DFT results

An In atom (with a share of the trapped electrons; neighbours O at 2.09, 2.15, 2.16 and 2.45 Å; nearest metal Ga at 2.54 Å; 2.69 Å from the defect) at an O vacancy holding one H (charge -1; as H on metal; the missing O was bonded to 3 In and 1 Ga; nearest metals Ga at 1.8 Å, In at 2.2 Å, In at 2.4 Å, In at 2.7 Å and Ga at 2.8 Å) in amorphous In-Ga-O with In:Ga = 1:2 was studied in r²SCAN (remark: not checked against measurements; a learned potential made the glass; metals trap two of the electrons, and in HSE06 such forms are almost never as stable as charge +1; includes a lasting rearrangement of the glass; without the cell's charged background, about 0.2 eV higher per unit of positive charge; with the core hole its sign may differ), where its initial-state contribution to the In 1s binding energy shift from the average over In atoms in the defect-free film equals -0.24 eV and its initial-state In 1s core-level binding energy shift relative to the same atom in the defect-free structure equals -0.51 eV.
A scandium-on-molybdenum substitution (ScMo) in 2H-MoTe2 (#194) was studied in DD-RSH-CAM (remark: less sure for a partly filled d or f shell; this method missed its lab check), where its (0/−) CTL above the VBM equals 0.39 eV, its (0/−) CTL below the CBM equals 0.75 eV, its (−/2−) CTL above the VBM equals 0.72 eV and its (−/2−) CTL below the CBM equals 0.42 eV.
Within r²SCAN, interstitial Li at the Ga core of the Lomer edge dislocation in GaAs (F-43m) (Burgers vector 1/2⟨110⟩, line along ⟨110⟩, glide plane (001), core structure: 5/7 ring, one defect per 16.0 Å of line) (remark: this method missed its lab check in Si; includes the potential of a charged line, which depends on the cell; the crystal between the cell's cores is strongly sheared) is found to have a binding energy to the dislocation (positive = attractive) at a Fermi level 0.24 eV above the VBM of 0.68 eV and a binding energy to the dislocation (positive = attractive) at a Fermi level 0.37 eV above the VBM of 0.68 eV.
Within r2SCAN+rVV10, free-standing defect-free H-phase WSe2 monolayer with one Li adatom, at 6% biaxial tensile strain (as adsorbed) (remark: the spin state depends on the k-mesh) is found to have a site-projected moment of Li (Hirshfeld scheme) of 0.00 μ_B and a total magnetic moment of 1 μ_B.
Al randomly substituted for Si in cubic NiSi2 (#225) (concentration 4% on the silicon sublattice, 2.9 per 100 sites overall) was studied in PBEsol, where its RMS atomic displacement from lattice sites equals 0.03 angstrom and its largest principal strain against the perfect crystal at equal volume, in any cell, uncertain by up to 2 points equals 0.5 %.
Within one-shot HSE06 on r2SCAN+rVV10 orbitals and geometries, a substrate-free HfO2 film 6 cation layers thick, cut parallel to the (-111) plane of the monoclinic P21/c crystal (adsorbate 2 H2O on each face, 2 Y on Hf site(s) and 1 O vacancy per 44 Å² surface cell, dopants in the outermost cation layer) (remark: not checked against measurements; includes a lasting rearrangement of the host; sensitive to the arrangement of H; the k-mesh can miss a band edge) is found to have an ionization energy (IE) on the side nearer the dopant atoms of 6.85 eV, a VBM depth below the far-side vacuum level of 7.27 eV, an electron affinity (E_vac − EC), near-dopant face of 1.18 eV, an electron affinity χ on the far side of the film of 1.60 eV and a calculated VBM–CBM gap (counting any surface states) of 5.67 eV.
Ruddlesden-Popper Ba5Zr4O13 (stress-free, space group Ccce, the ideal Ruddlesden-Popper cell's axes a ≤ b) was studied in PBEsol on r2SCAN+rVV10 geometries (remark: this method missed its lab check; its symmetry isn't settled), where its electronic contribution to the permittivity along a equals 4.78, its optical dielectric constant along the b axis equals 4.78 and its optical permittivity ε∞ along c equals 4.81.
The yttrium-yttrium pair (YHf–YHf) in ferroelectric orthorhombic HfO2 (charge -1, spin 1/2, about C1 symmetry, nucleus: O with 2 Hf at 2.12 to 2.15 Å, 1 O at 2.37 Å and 1 Y at 2.38 Å, with the most spin) was studied in HSE06 (remark: this charge is never the stable one; the electron may be partly the host's own), where its a_iso(¹⁷O) equals -49.6 MHz, its ¹⁷O anisotropic hfi parameter (A∥ − a)/2 equals -104 MHz, its e²qQ/h for ¹⁷O equals -11.5 MHz, its ηQ equals 0.14, its N↑ − N↓ in the atom's Voronoi cell equals 0.671 electrons and its integrated s spin density inside the atomic PAW sphere equals 0.011 electrons.